Calculated properties

- rhombohedral Ca₂AsI(11-20) (space group R-3m), 6.5 Å film: HSE06 hybrid DFT ionization energy 3.97 eV
- BaMgSi (space group Pnma), (010) surface, 9.5 Å film: rMS-RPBEl ionization energy 2.73 eV
- monoclinic MgPbBr₄ (space group P2/m), 2D sheet, 1 layer: DFT-LDA ionization energy 6.83 eV
- Sc2S2Se (space group Immm), (100) surface, 7.4 Å film: GAM ionization energy 5.17 eV
- tetragonal In₂AlAs₂Sb(1 0 0) (space group I-4m2), 10.8 Å film: SCAN+rVV10 ionization energy 4.80 eV
- monoclinic AlNbO₄(0 0 1) (space group P2/c), 4.9 Å film: HSE03 ionization energy 7.73 eV
- BaSn5Te6 (space group C2/m), (010) surface, 13.6 Å film: rev-vdW-DF2 ionization energy 4.83 eV
- tetragonal Zr₂Ni₂GaSb(1 1 0) (space group I-42d), 4.2 Å film: DFT-LDA ionization energy 4.03 eV
- NaRhS2 (space group P-3m1), (11-20) surface, 9.0 Å film: HSE12s ionization energy 5.32 eV
- trigonal Li₂TiN₂(11-20) (space group P-3m1), 4.6 Å film: DFT (PBEsol) ionization energy 3.76 eV
- cubic Fr₂NaAsBr₆(1 1 0) (space group Fm-3m), 7.8 Å film: GAM ionization energy 5.87 eV
- tetragonal Fr₂AsOF₅(1 0 0) (space group I4mm), 12.7 Å film: DFT (PBEsol) (remark: doubtful: the cell isn't fully relaxed) ionization energy 5.94 eV